{"compound": "NiPtAl2", "space_group": "P4/mmm", "system": "shear strain of +1.5% between the [100] and [001] directions", "method": "LDA", "N(E) within ~0.2 eV of E_F [states/eV per atom]": 0.403, "avg. Fermi velocity v_F [10⁵ m/s]": 6.765, "strain energy per atom [meV/atom]": 1.012, "shear stress component [GPa]": 1.697}
{"compound": "Co4AgIr", "space_group": "P4/mmm", "method": "r2SCAN", "formation energy per atom [eV/atom]": 0.17}
{"compound": "Y2Pt10In3Ga", "space_group": "Amm2", "method": "PET-OMat-S (machine-learned potential)", "bulk modulus [GPa]": 157}
{"compound": "Ag3Cu5", "space_group": "P2/m", "method": "HSE06", "remark": "doubtful: the k-mesh, or the interpolation on it, may be too coarse", "N(E) within ~0.2 eV of E_F [states/eV per atom]": 0.217}